DFT (PBEsol) run on L21 TaNi2Al finished: energy of formation = -0.5 eV per atom
DFT (PBEsol) run on VAlF5 (001) surface [Immm], 3.8 Å thick (remark: doubtful: the cell isn't fully relaxed) finished: work function = 7.4 eV